{"formula": "TbTiVN4", "sg": "P-1, No. 2", "xc": "r²SCAN", "enthalpy of formation [eV atom⁻¹]": -1.55}
{"formula": "LaRuZn2", "sg": "Cmcm, No. 63", "xc": "r²SCAN+rVV10", "enthalpy of formation [eV atom⁻¹]": -0.29}
{"formula": "Y2IrSe5", "sg": "P-1, No. 2", "case": "non-spin-polarized", "xc": "r²SCAN+rVV10", "enthalpy of formation [eV atom⁻¹]": -1.29}
{"formula": "GdZrO4", "sg": "C2/m, No. 12", "xc": "r²SCAN+rVV10", "enthalpy of formation [eV atom⁻¹]": -3.44}
{"formula": "3R-AgNiO2", "xc": "r²SCAN", "enthalpy of formation [eV atom⁻¹]": -0.80}
{"formula": "MnPd4AlB2", "sg": "P-3m1, No. 164", "xc": "r²SCAN", "enthalpy of formation [eV atom⁻¹]": -0.19}
{"formula": "Na2MgAs2", "sg": "P4/mbm, No. 127", "xc": "r²SCAN+rVV10", "enthalpy of formation [eV atom⁻¹]": -0.54}
{"formula": "BaFe2O4", "sg": "P6_3, No. 173", "xc": "r²SCAN", "enthalpy of formation [eV atom⁻¹]": -2.17}
{"formula": "Ni9N", "sg": "I4/mmm, No. 139", "xc": "r²SCAN", "enthalpy of formation [eV atom⁻¹]": 0.12}
{"formula": "CsNa2YBi2", "sg": "P1, No. 1", "xc": "r²SCAN", "enthalpy of formation [eV atom⁻¹]": -0.70}
{"formula": "ZrB8", "sg": "Cm, No. 8", "xc": "r²SCAN", "enthalpy of formation [eV atom⁻¹]": -0.24}
{"formula": "GeWTe3", "sg": "P312, No. 149", "xc": "r²SCAN+rVV10", "enthalpy of formation [eV atom⁻¹]": -0.06}
{"formula": "Bi2SnO6", "sg": "P312", "xc": "r²SCAN", "enthalpy of formation [eV atom⁻¹]": -1.31}
{"formula": "Ti4VTe4", "sg": "I4/m", "xc": "r²SCAN+rVV10", "enthalpy of formation [eV atom⁻¹]": -0.75}
{"formula": "DyAl2PBr6", "sg": "P3, No. 143", "xc": "r²SCAN+rVV10", "enthalpy of formation [eV atom⁻¹]": -1.43}
{"formula": "TiSeF8", "sg": "Pna21", "xc": "r²SCAN+rVV10", "enthalpy of formation [eV atom⁻¹]": -2.75}